SrMo<sub>2</sub>O<sub>7</sub> in P2<sub>1</sub>/c by r²SCAN => density 4.10 g/cm³, energy above competing phases 27 meV/atom, cohesive energy 5.76 eV/atom
Ca<sub>3</sub>In<sub>2</sub>Si<sub>3</sub>O<sub>12</sub> in Ia-3d by r²SCAN => electrons' distance to the next band at their edge 1.42 eV, holes' least distance to the next band, among the states near their edge 0.00 eV, hole mass in the lightest direction 14.04 mₑ, hole mass in the heaviest direction 14.04 mₑ, distance from the holes' edge to the other spin's 0.00 eV, holes' distance to the next band at their edge 0.01 eV
CuAlSi<sub>2</sub>N<sub>4</sub> in Pc by r2SCAN+rVV10 => shear modulus 130 GPa, Young's modulus 328 GPa
monoclinic lanthanum orthotantalate in P2<sub>1</sub>/c by r²SCAN => bulk modulus 140 GPa
TiTa<sub>4</sub>Ge<sub>3</sub> in I4/mcm by r2SCAN, from the Fermi surface => mean plasma frequency 2.49 eV
Fe<sub>3</sub>Ir<sub>2</sub>TeS<sub>12</sub> in P2<sub>1</sub>/m by r²SCAN => volume 16.5 Å³ per atom
KTaSb<sub>2</sub>O<sub>6</sub> in Pmm2 by Meep, on r2SCAN with the gap of HSE06 => wire grid's extinction ratio at 193 nm 41.1 dB, wire grid's transmittance at 193 nm 26 %
beta-antimony(III) bromide by r2SCAN+rVV10 => density 4.51 g/cm³, energy above competing phases 7 meV/atom, cohesive energy 2.47 eV/atom; vs experiment: SbBr3 (phase not stated): density = 4.3 g/cm³ (298 K), cohesive energy = 2.25 eV per atom (heats of formation)
Cd2ZnAsI3 in Pm by HSE06 => calculated least direct gap 1.86 eV
Mo<sub>4</sub>SiO<sub>8</sub> in F-43m by r²SCAN => bulk modulus 178 GPa
AgCuHgZnI<sub>6</sub> in C2 by r2SCAN+rVV10 => shear modulus 8 GPa, Young's modulus 20 GPa
GaAl<sub>4</sub>N<sub>5</sub> in P3m1 by HSE06 => magnetic moment 0.00 μB per atom